monoclinic ZrO2(001) with a bridging hydroxyl coverage of 7.5 OH/nm², reaction O-H* + O-HfCl3* → (O)2HfCl2* + HCl (later ligand exchange; following O-H* + HfCl4 → O-HfCl3* + HCl; the grafted Hf is bonded to two O and one OH of the surface), surface supercell of 1.07 nm² by r2SCAN+rVV10 (remark: the saddle may be that of another motion) -> Bader charge of the reacting Zr atom at the transition state 2.64 e, Bader charge of the reacting O atom at the transition state -1.23 e, Bader charge of the reacting H atom at the transition state 0.33 e, Bader charge of the reacting Hf atom at the transition state 2.59 e, Bader charge of the reacting Cl atom at the transition state -0.28 e
α-cristobalite SiO2(101) with 4.9 single silanols per nm², reaction O-ZrCl3* + H2O + H2O → O-ZrCl2(OH)* + HCl + H2O (co-reactant's ligand exchange; following O-H* + ZrCl4 → O-ZrCl3* + HCl; the grafted Zr is bonded to one O and one OH of the surface), 1.63 nm² cell by r2SCAN+rVV10 -> Bader charge of the reacting Zr atom at the transition state 2.58 e, Bader charge of the reacting Cl atom at the transition state -0.58 e
β-ZrF4(100), ligand transfer F* + Hhfac → hfac* + HF, which hands hfac to a top Zr atom (originally bonded to 6 F), 1.54 nm² cell by r2SCAN+rVV10 -> Bader charge of the reacting Zr atom at the transition state 2.90 e, Bader charge of the reacting F atom at the transition state -0.71 e, Bader charge of the reacting H atom at the transition state 0.69 e